Calculated properties

## NbSi₂ [P6₂22], freestanding 0.79-nm-thick (10-10)-oriented thin film, [1-210] transport at 300 K, 11-atomic-layer slab with two Si-terminated surfaces, each cleaved 0.66 Å above the underlying Si layer
PBEsol + non-self-consistent spin-orbit coupling on rescaled r2SCAN geometries results
remark: not checked against measurements
ballistic conductance per width: 2.35 G₀/nm
ballistic conductance per cross-sectional area: 0.233 ×10¹⁵ S/m²
ratio to the bulk's ballistic conductance per area: 0.646
ratio to the bulk's conductivity (at the same constant relaxation time): 0.420

## TiSi₂ [Cmcm], freestanding 1.07-nm-thick (001)-oriented thin film, 6-monolayer film, J ∥ [1-10], 300 K
DFT-r2SCAN results
remark: not checked against measurements
ballistic conductance per width (Fermi level shifted by -0.2 eV): 5.57 G₀/nm
ballistic conductance per width (Fermi level shifted by -0.1 eV): 4.78 G₀/nm
ballistic conductance per width (Fermi level shifted by +0.1 eV): 3.32 G₀/nm
ballistic conductance per width (Fermi level shifted by +0.2 eV): 3.05 G₀/nm

## Al3Zr [I4/mmm], free-standing 1.22 nm thick (101) film, D023 structure, 25 atomic layers, both faces Al-terminated and cut 0.49 Å above the next Al layer, 300 K, current along [1-1-1]
DFT-r2SCAN results
remark: not checked against measurements
ballistic conductance per width: 4.19 G₀/nm
ballistic conductance per cross-sectional area: 0.267 ×10¹⁵ S/m²
ratio to the bulk's ballistic conductance per area: 0.852
ratio to the bulk's conductivity (at the same constant relaxation time): 0.329

## OsSi [Pm-3m], freestanding 0.44-nm-thick (100)-oriented thin film, conduction along [011] at 300 K, 3 layers of atoms, each face ending in silicon
RPBE on rescaled r2SCAN geometries results
remark: not checked against measurements
ballistic conductance per width: 4.98 G₀/nm
ballistic conductance per cross-sectional area: 0.867 ×10¹⁵ S/m²
ratio to the bulk's ballistic conductance per area: 1.80
ratio to the bulk's conductivity (at the same constant relaxation time): 0.932